DFT-PBEsol gives Al$_5$P$_3$As$_2$ (#8) a calculated bandgap of 1.33 eV.
r²SCAN+D3(BJ) predicts that BaY$_2$O$_4$ (#227) has a calculated bandgap of 3.92 eV.
HSEsol predicts that cubic antiperovskite Sr$_3$SnO ((001) plane strained biaxially by -2.4%) has a calculated bandgap of 0.00 eV.
revTPSS gives BiGaO$_3$ (#148) a calculated bandgap of 3.13 eV.
DFT-HSE06 gives Ge$_5$Sn$_3$C$_6$ (#8) a calculated bandgap of 0.00 eV.
r²SCAN+SOC predicts that WCu$_5$ (#65) has a calculated bandgap of 0.00 eV.
r²SCAN+D3(BJ)-ATM gives Au$_2$AgZn (#123) a calculated bandgap of 0.00 eV.
DFT-HSE06 gives Cu$_2$ZnGeTe$_3$S (#8) (uniaxial strain ∥ [010]: +3.6%, transverse dimensions constant) a calculated bandgap of 0.49 eV.
sX-LDA predicts that Sn$_3$Ge$_8$Pb (#156) (-2.25% biaxial strain in (11$\bar{2}$0), no Poisson relaxation) has a calculated bandgap of 0.00 eV.
DFT-HSE06 predicts that SrGa$_2$P$_2$ (#166) has a calculated bandgap of 0.61 eV.
DFT (LDA) gives Ni$_3$CuSn$_2$ (#191) a calculated bandgap of 0.00 eV.
DFT-r2SCAN predicts that GeSi$_5$ (#119) (external pressure of 2 GPa) has a calculated bandgap of 0.70 eV.
rev-vdW-DF2 predicts that LaScC (#59) has a calculated bandgap of 0.00 eV.
DFT-HSE06 gives InAl$_2$P$_2$Sb (#156) (remark: doubtful) a calculated bandgap of 0.22 eV.
DFT-HSE06 predicts that HfTaF$_6$ (#225) (lattice fixed to that of HfVF$_6$) (remark: doubtful: a missing or small moment may come from starting with too little spin, or none) has a calculated bandgap of 0.00 eV.
DFT-PBEsol gives BaMg$_2$AgZn (#107) a calculated bandgap of 0.00 eV.
DFT-HSE06 gives K2PtS2 (Cmc21) (at 3 GPa) a calculated bandgap of 2.51 eV.
M08-HX predicts that CaWSeO$_3$ (#1) has a calculated bandgap of 4.79 eV.
DFT-HSE06 gives SrCaO$_4$ (#5) ((001) plane strained biaxially by +3%) a calculated bandgap of 5.13 eV.
rVV10+SOC predicts that TaTiMoS$_6$ (#156) has a calculated bandgap of 0.00 eV.
BLYP predicts that Al7P2As3Sb2 (R3m) has a calculated bandgap of 0.69 eV.
SCAN gives Ti$_2$AlC (#160) a calculated bandgap of 0.00 eV. When Ti2AlC (MAX phase) is measured, the band gap is 0 eV (metallic, no gap).
r²SCAN+D3(BJ)-ATM predicts that BaScLiSSe$_2$ (#63) (+2% biaxial strain in (100), no Poisson relaxation) has a calculated bandgap of 1.65 eV.
PBE0 gives Ba$_2$Pd$_2$TeSe (#12) a calculated bandgap of 1.19 eV.
DFT-HSE06 predicts that ZrTi2Ru3 (P4/mmm) has a calculated bandgap of 0.00 eV.
TASK gives ScInAlN$_3$ (#156) (uniaxial strain ∥ [1$\bar{1}$00]: -2.25%, transverse dimensions constant) a calculated bandgap of 2.41 eV.
SOGGA predicts that TiZr$_3$SeTe$_7$ (#6) has a calculated bandgap of 0.00 eV.
DFT-HSE06 gives Al$_3$GaGeO$_8$ (#8) a calculated bandgap of 5.51 eV.
DFT-HSE06 predicts that KVOBr$_3$Cl (#1) ((001) plane strained biaxially by +0.75%) has a calculated bandgap of 2.01 eV.
DFT-HSE06 gives Nb2V3Fe (R-3m) a calculated bandgap of 0.00 eV.
revPBE0 predicts that RaP$_2$O$_6$ (#162) has a calculated bandgap of 6.91 eV.
MS2 predicts that CoSn2 (I4/mcm) (-1.5% uniaxial strain along [110]) has a calculated bandgap of 0.00 eV.